With r2SCAN, we obtain for an O vacancy in amorphous In-Zn oxide (In:Zn = 1:2) (156-atom sample no. 3) (remark: a learned potential made the glass; not checked against measurements) a mean relative energy of all O-site configurations, each locally relaxed only, vs. the lowest-energy structure found, charge +2 of 1.46 eV and a SD of the energy distribution over all O sites, charge +2, each site only locally relaxed of 0.63 eV.